First-principles data

gaseous Ti(SiMe3)(OMe)3⁻, doublet, anion of: trimethoxo(trimethylsilyl)titanium | ωB97X-D3(BJ) | lowest Hirshfeld spin density on a single methoxy group: 0.01 | max Hirshfeld ρ_spin(OMe) over individual ligands: 0.05
aqueous Si–Sn oxidation reaction between H2O2 and the SiH2(OH)–SnH3 molecular cluster model of SiGeSn, multistep oxidation in 1 M etchant with 3 extra explicit solvent waters | LC-ωPBE-D3(BJ)/SMD//B3LYP-D4 (remark: this method missed its lab check) | ΔG(INT1, adduct) at 25 °C relative to separated reactants: 78.4 kJ mol⁻¹ | ΔG(IM2) relative to isolated reactants (adduct, T = 25 °C): 39.3 kJ mol⁻¹ | TS3 ΔG relative to infinitely separated reactants, Sn-O bond formation, Si-Sn bond cleavage, O-O bond cleavage and H transfer, 25 °C: 91.0 kJ mol⁻¹
hydroxylated α-cristobalite SiO2(101) with 4.9 single silanols per nm², etch step (*CH2)SiF2(CH3) + HF(g) + H2O(g) → *CH3 + H2O(g) + SiF3(CH3)(g) (HF breaking the last Si-C back bond, with H2O as the proton's relay), surface unit cell of 1.63 nm² | transition-state theory on rev-vdW-DF2//r2SCAN+rVV10 (remark: r2SCAN+rVV10 missed its lab check on barriers) | lg(k/s⁻¹) at 25 °C, reactant already adsorbed: -20.1 | lg(k/s⁻¹) at 250 °C, reactant already adsorbed: -6.4 | lg(k/s⁻¹) at 600 °C, reactant already adsorbed: 0.9
W(110) with adsorbed CH3Br | rev-vdW-DF2 (remark: this method missed its lab check) | binding energy to the surface (negative if bound): -0.86 eV | E_form (ref. CH4(g), HBr(g), H2(g)): -0.10 eV
beta-gallia (C2/m, no. 12), defect pair of a S dopant on an O site and a vacant O site, 3-fold Ga-coordinated O site (mean distance 1.91 Å) and 3-fold Ga-coordinated O site (mean distance 1.91 Å), total magnetic moment 1 μB for q = +1 and 0 μB for q = 0, metastable configuration for q = 0 | HISS + one-dimensional multiphonon theory with HSE06 coupling (remark: one charge is never the lowest (negative U); one vibration describes it poorly; the host also self-traps holes; such values missed their lab check badly, and real capture can be far faster) | direct NMP hole capture cross section, 300 K, charge state 0: 6.3e-22 cm²
amorphous gallium zinc oxide with an atomic Ga:Zn ratio of 1:5, Zn atom (bonded to 3 O; to 4 O without the defect; 1.51 Å from the defect) at an O vacancy (charge 0; the missing O was bonded to 4 Zn; nearest metals Zn at 1.5 Å, Zn at 1.8 Å, Zn at 1.9 Å, Zn at 2.5 Å and Zn at 3.3 Å) | r2SCAN (remark: such values missed their lab check; a learned potential made the glass) | ⁶⁷Zn quadrupolar coupling constant C_Q: -16.1 MHz | EFG asymmetry parameter η: 0.28
bare (111)-oriented Al, band of the symmetric C-H stretch of CH3 bonded to Si (2 modes per cell) at the reacting site after the step SiMe3* → SiMe2* + Me* (earlier: SiMe3(NMe2) dissociates at its bond to NMe2), 1.1 nm² supercell | rev-vdW-DF2 (remark: not checked against measurements; the product may have lower forms) | infrared intensity I⊥ (per cell, field perpendicular to the surface plane): 15 km/mol
amorphous InGaZnO4 of low density (4.75 g/cm³), O atom (of a hydroxyl; neighbours Zn at 1.91 Å (which has 3 O), Ga at 1.95 Å (4 O); H at 0.972 Å; 0.97 Å from the defect) at interstitial H (charge +1; as a hydroxyl; nearest metals Zn at 2.4 Å, Ga at 2.5 Å, Zn at 2.7 Å, Zn at 3.3 Å and Zn at 3.3 Å), 1 eV broadening, energy scale calibrated to ZnO's measured peak | r2SCAN with half a core hole (remark: not checked against measurements; a learned potential made the glass; includes a lasting rearrangement of the glass) | O K-edge XANES peak height (absolute cross section, peak 1 of 2): 1.37 Mb | O K-edge XAS peak cross-section (peak 2 of 2): 0.56 Mb